{"compound": "NiRh2YB", "space_group": "P2/m, #10", "system": "Ga_B center, 1 in 6", "method": "r2SCAN meta-GGA", "density of states within about 0.4 eV of the Fermi level [states/eV per atom]": 0.163}
{"compound": "rock-salt YSe", "system": "neutral H_i center, 32-atom cell", "method": "DFT (PBEsol)", "density of states within about 0.4 eV of the Fermi level [states/eV per atom]": 0.483}